Simulation summary

Q: What does DFT-LDA give for perovskite CaTiO3 with 2 Zr for Ti in 8 formula units (one quasi-random cell, stress-free) (remark: not checked against measurements)?
A: The energy relative to 0.75 perovskite CaTiO3 + 0.25 perovskite CaZrO3 is 68.3 meV per formula unit.